Q: What does PBE give for CN2Nb4 (I-4m2, No. 119) (remark: doubtful: it includes the strain energy of another functional's geometry)?
A: The formation energy is -0.97 eV/atom.